DFT results

CsTe3YZn (Cmcm), gap: own, wavelength: 2000, thickness: 500 by r²SCAN+rVV10 with independent particles and r²SCAN+rVV10's gap, at 2000 nm -> n at 2000 nm 2.63, birefringence Δn at 2000 nm 0.191
Rb2AgPdCl5 (Cmmm) by a calculation of effective masses (r²SCAN on HSE06's structure, without spin-orbit coupling) -> VB1–VB2 splitting at the VBM 0.77 eV, smallest splitting between the lowest and next conduction bands near the conduction band minimum 1.57 eV, smallest separation ΔE_min to the next band for near-edge hole states 0.62 eV, larger of the electron and hole density-of-states effective masses (r2SCAN) 8.35 m0
AsNa6Sn (P-6m2) by DFT (r2SCAN) -> transport spin polarization (negative if minority spins dominate) 0.0 %, minimum plasma energy ħω_p over all directions 0.39 eV, maximum plasma frequency over all directions 2.87 eV, resistivity–mean free path product 40.4 10⁻¹⁶ Ω m², best-axis ρλ product 27.3 10⁻¹⁶ Ω m², rms Fermi velocity 4.19 10⁵ m/s
Sr2WO5 (Pna21) by DFT (r2SCAN) -> density ρ 6.63 g cm⁻³, energy above the convex hull of competing phases 4 meV/atom, cohesive energy E_c 6.18 eV atom⁻¹
H2OSb4Sr8 (I4/mmm) by r²SCAN+rVV10 -> atomic volume 28.5 A^3/atom
Be3GeTh2 (P-6m2) by DFT (r2SCAN) -> atomic volume 18.9 A^3/atom
MgNiSnZn (F-43m) by DFT (r2SCAN) -> formation enthalpy 0.04 eV atom⁻¹
Ba2BiNaO (P4/mmm) by r²SCAN+rVV10 -> net magnetic moment μ 0.00 μ_B/atom
STiW (P4/nmm) by DFT (r2SCAN) -> net magnetic moment μ 0.00 μ_B/atom
CuSeTe2ThTl (Cmcm) by r²SCAN+rVV10 -> formation enthalpy -0.98 eV atom⁻¹
PdTe3Tl2 (P-3m1) by DFT-PBEsol -> formation enthalpy -0.25 eV atom⁻¹
NaLiF2 (R3m) by DFT (r2SCAN) -> electronic dielectric constant 1.81